Simulation summary

| crystal | system | theory | remark | result |
|---|---|---|---|---|
| Rh(C2H4)(acac) adsorbed on Rh(211) | acac: acetylacetonate | rev-vdW-DF2 | - | longest C-O bond length in the adsorbate 1.35 Å |
| Al(N(CH3)2)2(acac) adsorbed on Al-terminated RuAl(100) | acac: acetylacetonate | rev-vdW-DF2 | - | longest C-O bond length in the adsorbate 1.51 Å; longest Al-N bond length in the adsorbate 1.98 Å; longest C-N bond length in the adsorbate 1.49 Å |
| Ru(CH3C(O)CC(CH3)O)(acac) adsorbed on Ru/Si-terminated CsCl-type RuSi(110) | acac: acetylacetonate | rev-vdW-DF2 | - | longest C-O bond length in the adsorbate 1.51 Å; intramolecular Ru–C bond length of the adsorbed species 2.04 Å |
| Al(N(CH3)2)2(acac) adsorbed on the Al/Rh-terminated RhAl(110) surface | acac: acetylacetonate | rev-vdW-DF2 | - | longest C-O bond length in the adsorbate 1.47 Å; longest Al-N bond length in the adsorbate 1.88 Å; longest C-N bond length in the adsorbate 1.48 Å |
| Ti(CH3CH(CH3)O)3(CH3C(CH3)O) adsorbed on Al-terminated Al3Ti(110) | - | rev-vdW-DF2 | - | longest C-O bond length in the adsorbate 1.50 Å |
| SiClOC(CH3)(CHC(CH3)(O)) adsorbed on Sc/Si-terminated ScSi(010) (axes c < a < b) | - | rev-vdW-DF2 | the program warned about an electronic state | longest C-O bond length in the adsorbate 1.46 Å; intramolecular O–Si bond length of the adsorbed species 1.71 Å; intramolecular Si–Cl bond length of the adsorbed species 2.33 Å |
| MoCp(CO)2(NO) adsorbed on Mo(110) precovered with 1.1 (Cp) per nm² | surface cell area 1.75 nm² | rev-vdW-DF2 | it may split as it lands | longest C-O bond length in the adsorbate 1.36 Å; intramolecular Mo–N bond length of the adsorbed species 2.00 Å; intramolecular N–O bond length of the adsorbed species 1.48 Å |
| adsorbed Mo(NH)(CO)4 on β-phase Mo2N(001) with a mixed Mo–N termination | - | rev-vdW-DF2 | some starts fell apart, so it may be short-lived | longest C-O bond length in the adsorbate 1.34 Å; intramolecular Mo–N bond length of the adsorbed species 2.12 Å |
| Ru(tmm)(CO)3 adsorbed on Ru(0001) | tmm: trimethylenemethane | rev-vdW-DF2 | some starts fell apart, so it may be short-lived | longest C-O bond length in the adsorbate 1.21 Å |
| Al(acac)Cl2 adsorbed on Al/Ir-terminated IrAl(110) | acac: acetylacetonate | rev-vdW-DF2 | some starts fell apart, so it may be short-lived | longest C-O bond length in the adsorbate 1.49 Å; longest Al-Cl bond length in the adsorbate 2.16 Å |
| Co(CO)3(NO) on the mixed cobalt/silicon-terminated CoSi (100) surface | - | rev-vdW-DF2 | a pose with a barely broken bond is lower; some starts fell apart, so it may be short-lived | longest C-O bond length in the adsorbate 1.17 Å; intramolecular Co–N bond length of the adsorbed species 1.83 Å; intramolecular N–O bond length of the adsorbed species 1.35 Å |
| adsorbed Ir(CH2CHCH2)(CO)3 on Ir(211) | - | rev-vdW-DF2 | some starts fell apart, so it may be short-lived | longest C-O bond length in the adsorbate 1.18 Å |
| Ti(CH3CH(CH3)O)3(CH3C(CH3)O) adsorbed on N/Ti-terminated TiN(100) | - | rev-vdW-DF2 | - | longest C-O bond length in the adsorbate 1.43 Å; intramolecular Ti–C bond length of the adsorbed species 2.41 Å |
| Rh(CH2CCH2)(CO)2 adsorbed on Si-terminated MnP-type RhSi(011) (axes b < a < c) | - | rev-vdW-DF2 | - | longest C-O bond length in the adsorbate 1.18 Å |
| Ta(CO)4 adsorbed on the (110) facet of Al3Ta with Al as the terminating layer | - | rev-vdW-DF2 | - | longest C-O bond length in the adsorbate 1.33 Å |
| W(CO)5 on Si-terminated tetragonal WSi2(112) | - | rev-vdW-DF2 | - | longest C-O bond length in the adsorbate 1.45 Å |
| Al(C5H7O2)(CH3) adsorbed on Ni(111) | acac: acetylacetonate | rev-vdW-DF2 | - | longest C-O bond length in the adsorbate 1.38 Å |
| Al(acac)Cl2 adsorbed on Al-terminated θ-CuAl2(001) | acac: acetylacetonate | rev-vdW-DF2 | an adsorbate has partly split | longest C-O bond length in the adsorbate 1.50 Å; longest Al-Cl bond length in the adsorbate 2.84 Å |